First-principles data

| Crystal | Space group | Case | Theory | Remark | Surface energy per unit area [J m-2] |
|---|---|---|---|---|---|
| NbTaN(11-20) slab | P3m1 | d_slab = 6.2 Å | PBEsol | - | 2.99 |
| RhPt | P4/mmm | (110) surface, 11.6 Å film | PET-OMAD-S (machine-learned potential) | - | 2.39 |
| Au₂NaCs(110) slab | P4/mmm | d_slab = 11.1 Å | SevenNet-l3i5 (machine-learned potential) | - | 0.12 |
| orthorhombic PtGe(100) slab | - | d_slab = 11.5 Å | r2SCAN+rVV10 | doubtful: it includes the strain energy of another functional's geometry | 1.70 |
| Al₄GaAs₄Sb(11-20) slab | R3m | d_slab = 4.1 Å | PET-MAD-S 1.6 (machine-learned potential) | - | 0.62 |
| YPbPS | P4/mmm | (110) surface, 11.6 Å film | PBEsol | doubtful: it includes the strain energy of another functional's geometry | 0.54 |
| antifluorite Li₂Se(110) slab | - | d_slab = 8.5 Å | PBE | - | 0.42 |
| PtAs₂(10-11) slab | P-3m1 | d_slab = 15.7 Å | PBE | - | 0.48 |
| PbSc₃(100) slab | I4/mmm | d_slab = 4.3 Å | BLYP | - | 0.92 |
| HfTiO4 | P21 | (001) surface, 15.2 Å film | PBEsol | - | 2.84 |
| AlGaP₂(11-20) slab | R3m | d_slab = 7.8 Å | SevenNet-l3i5+D3(BJ) (machine-learned potential) | - | 1.09 |
| Nb₂CP(11-20) slab | P6₃/mmc | d_slab = 8.2 Å | LDA | doubtful: it includes the strain energy of another functional's geometry | 2.88 |
| TlSe-type TlInS2 | I4/mcm | (100) surface, 3.9 Å film | r2SCAN+rVV10 | - | 0.36 |
| Ti₂HfN₃(110) slab | I4/mmm | d_slab = 4.3 Å | PBEsol | - | 1.60 |
| Pb₃S₂Se(001) slab | Immm | d_slab = 6.3 Å | PET-OMAD-S (machine-learned potential) | - | 0.70 |
| NaO3Br | P213 | (001) surface, 13.3 Å film | PBE | doubtful: it includes the strain energy of another functional's geometry | 0.23 |
| MoW₂Si₆(110) slab | I4/mmm | d_slab = 6.8 Å | optB88-vdW | doubtful: it includes the strain energy of another functional's geometry | 2.32 |
| Al₃Ga₂As₄Sb(11-20) slab | R3m | d_slab = 4.1 Å | PET-MAD-S 1.6 (machine-learned potential) | - | 0.59 |
| CdPbSTe(11-20) slab | R3m | d_slab = 6.4 Å | PET-MAD-S 1.6 (machine-learned potential) | - | 0.21 |
| HgCd₄Te₅(100) slab | Imm2 | d_slab = 9.2 Å | r2SCAN | doubtful: it includes the strain energy of another functional's geometry | 0.24 |
| Ta₂O₅(010) slab | Cmmm | d_slab = 13.0 Å | PBE | doubtful: it includes the strain energy of another functional's geometry | 0.60 |
| NiCo₂Fe(100) slab | I-4m2 | d_slab = 3.5 Å | PET-OMat-S (machine-learned potential) | - | 2.46 |
| B19 PtTi(100) slab | - | d_slab = 9.3 Å | PET-MAD-S 1.6 (machine-learned potential) | - | 1.90 |
| rocksalt MgS(001) slab | Fm-3m | d_slab = 7.8 Å | r2SCAN | - | 0.51 |